With r2SCAN+rVV10, we obtain for C18H19N (C2) an effective mass of electrons of 11.00 m_0.
With r2SCAN+rVV10, we obtain for C8H6Br2CdN4 (#63) an effective mass of electrons of 6.10 m_0.
Calculations on MgCr2SnSe6 (R3) with r²SCAN yield an effective mass of electrons of 0.72 m_0.
With r2SCAN+U+rVV10, we obtain for K3WBr2Cl6 (#12) an effective mass of electrons of 12.00 m_0.
With r2SCAN+rVV10, we obtain for K2FeGeTe4 (#121) an effective mass of electrons of 0.39 m_0.
With r2SCAN+rVV10, we obtain for C7H4BrNO3 (#14) an effective mass of electrons of 6.50 m_0.
With r2SCAN+rVV10, we obtain for BiCuS2 (R-3m) an effective mass of electrons of 0.29 m_0.
Calculations on AgCuO2 (P63/mmc) with r²SCAN yield an effective mass of electrons of 0.84 m_0.
Calculations on AcAsO3 (#11) with r²SCAN yield an effective mass of electrons of 1.40 m_0.
With r²SCAN, we obtain for Ba3Ho2Cu2PtO10 (C2/m) an effective mass of electrons of 26.00 m_0.
With r2SCAN+U+rVV10, we obtain for Ca2MnCl6 (#58) an effective mass of electrons of 3.40 m_0.
With HSE06, we obtain for CrV2S4 (#12) an effective mass of electrons of 1.20 m_0.